First-principles data

HSE06-D3(BJ)//r²SCAN+rVV10 run on α-cristobalite SiO₂(101) surface with 4.9 single silanol groups/nm², reaction O-SnMe3* + H2O → O-SnMe2(OH)* + CH4 (co-reactant's ligand exchange; following O-H* + SnMe4 → O-SnMe3* + CH4; the grafted Sn is bonded to one O of the surface), cell area 1.63 nm² (remark: r2SCAN+rVV10 missed its lab check on barriers) finished: E(TS) − E(adsorbed reactants) = 1.69 eV, E(TS) − E(separated reactants) = 0.96 eV, backward activation energy from the adsorbed product complex = 1.85 eV